{"compound": "GaAl2PSbAs", "space_group": "P1", "method": "r²SCAN", "mixing energy relative to GaAl₂PAs₂ and GaAl₂PSb₂ in the Cm structure [meV atom⁻¹]": 11.76}